First-principles data

Compound & Symmetry & Case & Functional & Ionization energy [eV] \\
\hline
CsKS & No. 216 & (110) surface plane, thickness t = 8.2 Å & r2SCAN & 3.35 \\